Simulation summary

We ran r2SCAN molecular dynamics on the recoil ejection of Cl from the surface of Si(100)-(2×1):H surface (one H per dimer atom) after substitution of Cl for H at 6.8 sites/nm² (one trajectory with 5.111 eV imparted along the outward normal to the topmost atom, Cl, held to the surface by 1 Cl-Si bond, 1.18 nm² surface cell at 0 K) and found that its ΔE_pot(t = 10.13 fs) is 0.96 eV, its ΔE_pot(t = 22.51 fs) is 2.16 eV, its ΔE_pot(t = 38.02 fs) is 3.20 eV, its ΔE_pot(t = 58.61 fs) is 4.00 eV and its ΔE_pot(t = 82.46 fs) is 4.23 eV.